Crystal, Space group, Method, Theoretical band gap [eV]
tetragonal TaVSi2SbP, "P4mm, No. 99", HISS, 0.00
tetragonal K2TlPO4, "I-42m, No. 121", AM05, 3.45